When Mg4Te3SO16 (P-43m) is calculated with r²SCAN, the energy of formation is -1.7 eV/atom.
When a sheet of WReS4 (Cm) (1 layer) is calculated with MS-PBEl (remark: doubtful: it includes the strain energy of another functional's geometry), the energy of formation is -0.4 eV/atom.
When CrRu5Al4 intermetallic (P4/mmm) is calculated with GAM (remark: doubtful: it includes the strain energy of another functional's geometry), the energy of formation is -0.5 eV/atom.
When Sr2MnPt3Si4 (P-4m2) is calculated with GGA-PBEsol, the energy of formation is -0.8 eV/atom.
We ran GGA-PBEsol on chromium niobium molybdenum nitride (Cr2NbMoN4) (P3m1) and found that its energy of formation is -0.8 eV/atom.
When cesium manganese bismuth chloride (CsMnBiCl6) (P312) is calculated with AM05 (remark: doubtful: it includes the strain energy of another functional's geometry), the energy of formation is -1.3 eV/atom.
We ran WC on Ba4Te3Se (Im-3m) (remark: doubtful: it includes the strain energy of another functional's geometry) and found that its energy of formation is -1.7 eV/atom.
When hafnium zirconium oxide (Hf3Zr5O4) (Imm2) is calculated with r2SCAN+D3(BJ)-ATM, the energy of formation is -1.9 eV/atom.